First-principles data

compound & system & theory & remark & result \\
\hline
freestanding (101)-oriented HfO$_2$ thin film 8 cation layers thick, cut from the ferroelectric orthorhombic Pca2_1 phase & polar axis c, positive face has 1 O swapped out for N and negative face gains an equal number of H⁺ per 36 Å² cell & r2SCAN+rVV10 & not checked against measurements; sensitive to the arrangement of H; the k-mesh can miss a band edge & electron affinity (from the bulk band edge, polarization's positive face) 1.92 eV; electron affinity (from the bulk band edge, polarization's negative face) 1.17 eV \\
isolated slab with 8 metal-atom layers built from bulk P42/nmc Hf$_{0.5}$Zr$_{0.5}$O$_2$ in the (112) orientation & alternating Hf/Zr planes, coverage of 1 O_ads (peroxo) per 37 Å² per side, indexed to a 3.6 × 3.6 × 5.2 Å cell & HSE06 on r2SCAN+rVV10 geometries & not checked against measurements; the k-mesh can miss a band edge & electron affinity (from the bulk band edge, mean of both faces) 2.36 eV \\
a free-standing (001) film of 6 cation layers cut from anatase (I41/amd) TiO2 & 2×2 cell, with 8 H2O taken up on each face per 57 Å² cell & one-shot HSE06 on r2SCAN+rVV10 orbitals and geometries & not checked against measurements; some molecules are loosely bound and turn easily; sensitive to the arrangement of H; one-shot gaps come out too wide in this compound; the k-mesh can miss a band edge & electron affinity (mean of both faces) 3.00 eV; calculated band gap (counting any surface states) 4.0 eV \\
freestanding (011)-oriented ZrO$_2$ thin film 8 cation layers thick, cut from the ferroelectric orthorhombic Pca2_1 phase & polar axis: c, substitution: 3 O → 2 N, substitutions per face per cell: 1, cell area: 38 Å² & HSE06 on r2SCAN+rVV10 geometries & not checked against measurements; it may have no barrier to the lower form; only metastable; the k-mesh can miss a band edge & electron affinity (from the bulk band edge, polarization's positive face) 0.86 eV; electron affinity (from the bulk band edge, polarization's negative face) 1.90 eV \\
unsupported w-ZnO(10$\bar{1}$0) film (P6_3mc, 6 cation layers) & 5 adsorbed H$_2$O per face in a 2×1 cell (34 Å²) & one-shot HSE06 on r2SCAN+rVV10 orbitals and geometries & not checked against measurements; some molecules are loosely bound and turn easily; sensitive to the arrangement of H; the k-mesh can miss a band edge & electron affinity (from the bulk band edge, mean of both faces) 4.80 eV \\
free-standing rutile (P42/mnm) SnO$_2$(100) slab with 3 cation layers & without adsorbed species & one-shot HSE06 on r2SCAN+rVV10 orbitals and geometries & not checked against measurements; a one-shot gap may be too wide; the k-mesh can miss a band edge & electron affinity (mean of both faces) 5.94 eV; calculated band gap (counting any surface states) 3.1 eV \\
substrate-free alpha-Ga$_2$O$_3$ film (R$\bar{3}$c corundum) with (01$\bar{1}$2) orientation and 4 layers of cations & Miller indices referred to a 5.0 × 5.0 × 13.4 Å cell, clean surface & one-shot HSE06 on r2SCAN+rVV10 orbitals and geometries & not checked against measurements; the k-mesh can miss a band edge & electron affinity (from the bulk band edge, mean of both faces) 3.40 eV \\